Simulation summary

Calculations on SrMg2Au (space group Cmcm) with r²SCAN yield a lattice parameter a of 4.421 Å, a lattice parameter b of 11.34 Å and a c of 8.375 Å.

Calculations on YRhAl5 (space group P4/mmm) with HSE yield a formation energy from the elements of -0.74 eV per atom.

Calculations on the (010) surface of Hf2ZrCoCu2Al3 (space group Amm2) (11.1 Å film) with HSE yield an E_vac − EF of 3.48 eV.

With r²SCAN, we obtain for Pt₄NiCo₅ (space group Cmmm) a crystallographic density Dx of 14.65 g/cc, a mean distance to the closest neighbouring atom of 2.582 Å, a lattice parameter a of 3.712 Å, a lattice parameter b of 18.54 Å, a c of 3.733 Å and an average nearest-neighbor distance around Co (CN = 14) of 2.776 Å.

Calculations on a neutral Ni vacancy (9-fold site) in YNi4Ga6 (space group P-6m2) (33-atom cell, from the pure elements) with PET-OMat-S (machine-learned potential) yield a formation enthalpy of 0.85 eV.

With HSE, we obtain for a (100) thin film of V₅GaAl₂ (about 9 Å thick ({110} on the underlying tetragonal axes), with In for the outermost Al) a computed bandgap energy of 0.00 eV.

Calculations on a (100) slab of Fr₂WOCl₅ (space group I4mm) (10.7 Å film) with HISS (remark: doubtful: it includes the strain energy of another functional's geometry) yield an E_surf of 0.09 J/m2.

Calculations on a 2D slab of MnPd₂O₆ (space group P-31m) (1 layer) with HSE12 yield a total magnetic moment per atom of 0.33 Bohr magnetons per atom.

With GGA-PBEsol, we obtain for a (10-10) slab of SiO₂ (silica) (space group R32) (4.6 Å film) an E_vac − E_CBM of 3.49 eV. In the lab, SiO2 (amorphous) shows an electron affinity of 0.9 eV (298 K).

With PET-MAD-S 1.6 (machine-learned potential), we obtain for TiTaSb (space group I4/mmm) an average volume per atom of 19.4 Å³ per atom.

Calculations on ordered Sn₀.₂₅Ge₀.₅Si₀.₂₅O₂ (space group P2/m) with rigid-ion Morse (force field) yield an average volume per atom of 9.7 Å³ per atom.

With WC+SOC, we obtain for Ga3S4 (space group I41/amd) a DOS near EF (about ±0.4 eV) of 0.267 states/eV per atom.

Calculations on Co₃RuNi₂Ga₆ (space group I4mm) with r²SCAN (remark: doubtful: it includes the strain energy of another functional's geometry) yield an energy relative to the composition-weighted average of Co₂NiGa₃ and Ru₂NiGa₃ in their P4/mmm forms of -11.35 meV/atom.

Calculations on Fe₅CoPt₄ (space group Pmmm) with r2SCAN+rVV10 yield a DOS near EF (about ±0.4 eV) of 0.671 states/eV per atom, a spin polarization near the Fermi level of -63.86 % and a largest on-site spin moment of 3.321 Bohr magnetons.

With SCAN, we obtain for Co₂NiGa (space group P4/mmm) (remark: doubtful: it includes the strain energy of another functional's geometry) an energy relative to the composition-weighted average of Co₃Ga and Ni₃Ga in their Pm-3m forms of -18.47 meV/atom.

Calculations on the point defect Oᵢ⁰ in VW₂TaS₈ (space group P3m1) (36-atom cell, from the pure elements) with r2SCAN+D3(BJ) (remark: doubtful) yield a formation enthalpy of 0.68 eV.

With r²SCAN, we obtain for the point defect Rb_Cs in Cs₂NaErF₆ (space group I4/mmm) (1 in 6) (remark: not the ground state; doubtful: the cell isn't fully relaxed) a cell spin magnetic moment of 9 Bohr magnetons and a largest on-site spin moment of 2.963 Bohr magnetons.

With GGA-PBEsol, we obtain for the point defect Zn_Ga in Rh₇Ga (space group Fm-3m) (1 in 4) a DOS near EF (about ±0.4 eV) of 1.036 states/eV per atom.

With r²SCAN, we obtain for the point defect Te_Se in shandite-type Ni₃In₂Se₂ (1 in 8) a lattice parameter a of 5.427 Å, a c of 14.33 Å, an average nearest-neighbor distance at the 3-coordinate dopant site of 2.422 Å and a relative change in mean atomic volume of 1.483 %.

Calculations on the point defect Pb_Zr in Zr₂Ti₃CrN₆ (space group P-1) (1 in 4) with r²SCAN yield a lattice parameter a of 3.116 Å, a lattice parameter b of 5.401 Å, a c of 8.198 Å, an average nearest-neighbor distance at the 6-coordinate dopant site of 2.405 Å and a relative change in mean atomic volume of 3.686 %.

Calculations on KNa₂Ga₃Te₆ (space group C2/m) with OFR2 yield a DOS near EF (about ±0.4 eV) of 0.332 states/eV per atom.

Calculations on Ta₃Mo₃C₅N (space group P2) with PET-OMAD-S (machine-learned potential) yield a bulk modulus B of 306 GPa.

With rVV10, we obtain for the point defect V_H⁰ (site 2 of 2) in LiH₃O₂ (space group C2/m) (48-atom cell) (remark: doubtful: two programs disagree under rVV10) a largest on-site spin moment of 0.269 Bohr magnetons.

With rVV10, we obtain for RhMn2NiSe8 (space group C2/m) (remark: not the ground state) a formation energy from the elements of -0.36 eV per atom.